Calculated properties

At the DFT-r2SCAN level, Be$_2$SnSiP$_4$ [I$\bar{4}$] (+3% (001) biaxial strain) shows an a-axis lattice constant of 5.420 Å, a unit-cell edge length c of 10.30 Å, a density of 3.170 g/cm3, a mean nearest-neighbour distance of 2.258 Å, a shortest bond length from P to its first coordination sphere of 2.201 Å and a maximum first-shell P–neighbour separation r$_{max}$ of 2.512 Å. According to DFT-r2SCAN, intermetallic NbW$_4$Mo [C2/m] (under uniaxial strain of +1.5% in the [010] direction) has an a-axis lattice constant of 9.495 Å, a b of 4.576 Å, a unit-cell edge length c of 5.476 Å, a density of 15.75 g/cm3, a mean nearest-neighbour distance of 2.734 Å and a shortest bond length from Nb to its first coordination sphere of 2.738 Å.